{"compound": "the gas-phase reaction GeCl3(NHEt) → GeCl3(NH2) + C2H4", "method": "transition-state theory on r2SCAN-D4//PBE0-D3(BJ)", "remark": "not checked against measurements", "log10 of the first-order rate coefficient at the high-pressure limit, in s⁻¹, at 200 °C": -16.8, "log10 of the first-order rate coefficient at the high-pressure limit, in s⁻¹, at 300 °C": -11.5, "log10 of the first-order rate coefficient at the high-pressure limit, in s⁻¹, at 400 °C": -7.7}
{"compound": "fluorinated silica glass (SiOF) at 7 at.% F (simulated as Si36F8O68)", "system": "one Ne atom, at one cell's bottleneck, in a ring of 11 Si and 11 O atoms, centred 2.17 Å from the nearest atom of the undisturbed glass, closest contact Ne to O 2.53 Å, at the transition state", "method": "r2SCAN+rVV10", "remark": "the glass is a bond-switching model", "Bader charge on Ne [e]": -0.02, "largest single-atom displacement of the glass network [Å]": 0.40, "distortion energy of the glass matrix [eV]": 0.11}